{"compound": "Nb4MnFe5Al2", "space_group": "Amm2", "method": "DFT-PBEsol", "formation energy from the elements [eV/atom]": -0.3}
{"compound": "CdAl4SbAs3Se", "space_group": "Pm", "method": "DFT-HSE06", "remark": "doubtful: it includes the strain energy of another functional's geometry", "formation energy from the elements [eV/atom]": -0.6}
{"compound": "BaCaWO3F4", "space_group": "Cc", "method": "DFT-r2SCAN", "remark": "doubtful: it includes the strain energy of another functional's geometry", "formation energy from the elements [eV/atom]": -3.4}
{"compound": "BaPt2Sb2", "space_group": "C2/m", "method": "MACE-MPA-0 (machine-learned potential)", "formation energy from the elements [eV/atom]": -0.8}
{"compound": "In3GaSb2As2", "space_group": "Amm2", "method": "DFT-PBEsol", "formation energy from the elements [eV/atom]": -0.1}
{"compound": "Li2BaGeO4", "space_group": "I-42m", "method": "BEEF-vdW", "remark": "doubtful: it includes the strain energy of another functional's geometry", "formation energy from the elements [eV/atom]": -2.3}
{"compound": "VMo3Ga2C2", "space_group": "P3m1", "method": "DFT-HSE06", "remark": "doubtful: it includes the strain energy of another functional's geometry", "formation energy from the elements [eV/atom]": -0.3}
{"compound": "Pt3Pd2", "space_group": "I4/mmm", "method": "DFT-HSE06", "remark": "doubtful: it includes the strain energy of another functional's geometry", "formation energy from the elements [eV/atom]": 0.0}